Calculated properties

- c-Si, Zn-Cu pair (Zn_{Si}–Cu_{i}), spin-polarized, total moment 1 μB at charge state 0 and 0 μB at charge state -1: HISS + one-dimensional multiphonon theory with HSE06 coupling (remark: from an extrapolated curve; other routes probably dominate; such values missed their lab check badly, and real capture can be far faster) hole capture cross section by direct multiphonon emission at 300 K for the defect in charge state -1 5.3e-17 cm²
- Fe/1T-PtSe2 monolayer (single adatom), unreacted with the surface: PBEsol (remark: the same calculation in r2SCAN+rVV10 missed its lab check; rests on an intact structure that is metastable against reacting with the surface) atomic binding energy to the surface, referenced to the atom in vacuum (positive if bound) 2.83 eV
- gaseous AsBr2, name: arsenic dibromide: binary-encounter-Bethe (BEB) theory on G0W0 levels//ωB97X-D3(BJ) (remark: not checked against measurements) rate coefficient for ionization by electron impact (Maxwell–Boltzmann distribution, k_BT_e = 2 eV) 5.4e-16 m³/s, rate coefficient for ionization by electron impact (Maxwell–Boltzmann distribution, k_BT_e = 3 eV) 4.1e-15 m³/s, rate coefficient for ionization by electron impact (Maxwell–Boltzmann distribution, k_BT_e = 5 eV) 2.4e-14 m³/s, rate coefficient for ionization by electron impact (Maxwell–Boltzmann distribution, k_BT_e = 10 eV) 1.1e-13 m³/s
- product complex of the gas-phase protolysis Rh(EtCp)(CO)2 + HCl → RhCl(CO)2 + EtCpH, singlet; EtCpH: 1-ethylcyclopentadiene: ωB97X-D3(BJ) molar entropy at 298 K and 1 bar referenced to the isolated reactants -138.2 J/(mol K), Hirshfeld partial charge summed over the first reactant's atoms 0.30 e
- α-Al2O3, C-Ga pair (C_{O}–Ga_{Al}), charge 0, spin 1, about C1 symmetry, nucleus: O with 4 Al at 1.85 to 2.05 Å, 2.59 Å from the atom with the most spin: r2SCAN on HSE06 geometries (remark: in a test radical the isotropic part was over 25% off the all-electron value) ¹⁷O A_iso -13.8 MHz, anisotropic part b of the ¹⁷O hyperfine interaction (A∥ = a_iso + 2b) -4.73 MHz
- sphalerite (ZnS), S-on-Zn antisite defect (S_{Zn}), spin-polarized, total moment 1 μB at charge state +1 and 0 μB at charge state 0: r2SCAN (remark: the carrier changes its orbital on the way; one vibration describes it poorly; from an extrapolated curve; such barriers missed their lab check, and real ones can be far lower) hole capture barrier E_b (classical, CCD, initial charge state q = 0) 0.03 eV, ΔE_b for h⁺ capture (Marcus), initial charge state 0 0.03 eV
- AlPt (#198), suspended (100)-oriented film, 0.73 nm in thickness,, ordered adsorption of 4.2 Cl atoms per nm² on the upper surface of a film 6 atomic layers thick, both surfaces ending in Al/Pt and cut 0.92 Å above the next Al/Pt layer, current flow at 300 K along the in-plane <100> direction that conducts less: r2SCAN (remark: not checked against measurements) ballistic conductance per unit width 3.48 G₀/nm, ballistic conductance per unit cross-sectional area 0.368 ×10¹⁵ S/m², ballistic conductance per unit area relative to bulk 1.82, σ/σ_bulk (same constant τ) 1.76, fraction of the adsorbate-free film's ballistic conductance along the same lattice direction 0.778
- a-In–Ga–Zn–O with cation ratio In:Ga:Zn = 3:1:2, O atom (bonded to 1 In, 1 Ga and 1 Zn; 3.32 Å from the defect) at interstitial H (charge -1; as a hydroxyl; nearest metals Ga at 2.3 Å, Zn at 2.5 Å, In at 2.6 Å, In at 2.8 Å and Zn at 2.8 Å): HSE06 on r2SCAN geometries (remark: such values missed their lab check; a learned potential made the glass; it may ionize in a larger cell; metals trap two of the electrons, and in HSE06 such forms are almost never as stable as charge +1) ¹⁷O C_Q 4.27 MHz
- ZrHfO4 (#7), C-Ta pair (C_{O}–Ta_{Hf}), polar orthorhombic phase, Hf and Zr in alternate (001) planes, charge 0, spin 1/2, on the O site with 2 Hf and 1 Zr at a mean 2.11 Å, about C1 symmetry, nucleus: O with 2 Zr at 2.03 to 2.15 Å and 1 Hf at 2.12 Å, 2.91 Å from the atom with the most spin: PBEsol on HSE06 geometries (remark: this charge is never the stable one) ¹⁷O A_iso -8.09 MHz, anisotropic part b of the ¹⁷O hyperfine interaction (A∥ = a_iso + 2b) -3.49 MHz, oxygen-17 quadrupole coupling constant (QCC) 1.37 MHz, integrated spin magnetization in the atom's Voronoi volume 0.022 electrons
- Al2O3/GaN(0001) with C_N near the interface, in the GaN, 4.1 Å away from interface 1 with Al2O3, gallium face (0001): TASK (remark: one site in one model; one charge is only metastable; the same calculation in HSE06 missed its lab check) Fermi level position above the GaN VBM where the stable charge state changes between +1 and 0 -0.24 eV
- AlN (P63mc) at a doping level of 3.0×10²¹ cm⁻³ (6.25% substitution of Al by Sn), periodic charge-neutral doping, pristine r2SCAN lattice constants, SOC not included: r2SCAN (remark: not checked against measurements; its carriers are neither clearly free nor bound) v_doped/v_undoped (conduction band velocity, supercell folding corrected, at the filling level for one electron per dopant) 0.99, unfolded conduction band (CB) weight at the Fermi level for an electron density equal to the dopant density 66 %, Sn character of the conduction band at the Fermi level corresponding to one electron per dopant 35 %, CB weight on replaced host atom (undoped, at E_F for n = N_dopant) 5.7 %
- MoN (#62), He hopping between interstitial positions: r2SCAN+rVV10 on rescaled r2SCAN geometries (remark: not checked against measurements) E_m (3D diffusion, without ZPE) 1.74 eV, 3D diffusion barrier with r2SCAN zero-point correction 1.71 eV